Simulation summary

* TiCu (P-6m2): RPBE lowest zone-center optical phonon frequency (negative if imaginary) 115.5 cm^-1
* MoReS2Te2 (Pmn21): LAK (remark: doubtful: it includes the strain energy of another functional's geometry) formation energy per atom -0.3 eV atom⁻¹
* ZrV4N5 (Immm), +1.2% uniaxial strain along [100]: r2SCAN lattice constant a 3.026 Å, unit-cell edge length b 4.213 Å, c-axis lattice parameter 14.91 Å, ρ<sub>calc</sub> 6.380 g/cm3, mean nearest-neighbour distance 2.048 Å, d<sub>min</sub>(N–first shell) 2.022 Å
* Ba<sub>2</sub>TiSnO<sub>6</sub> (P4/mmm), +2% biaxial strain in the (100) plane: PBEsol c-axis lattice parameter 4.149 Å, ρ<sub>calc</sub> 6.518 g/cm3, mean nearest-neighbour distance 2.173 Å, d<sub>min</sub>(O–first shell) 1.971 Å, distance from O to its farthest first-shell neighbor 2.091 Å, strain along the (100) plane normal -1.159 %